We ran r2SCAN ΔSCF on r2SCAN+rVV10 geometries on an O atom (in C5H14OSbSiTe; bonded to C and Sb; accepting an H bond from O) of the adsorbed product of the step O-Sb(OEt)2* + Te(SiMe3)2 → O-Sb(OEt)(Te(SiMe3))* + SiMe3(OEt) (earlier: Sb(OEt)3 binds at O-H and loses OEt as EtOH) on SiO$_{2}$(101) (α-cristobalite, single SiOH: 4.9 nm⁻²) (surface concentration Γ = 0.61 nm⁻²) (remark: its lab check passed, but had no case like this; the product may have lower forms) and found that its initial-state contribution to the substrate-referenced oxygen 1s binding-energy shift is 0.07 eV.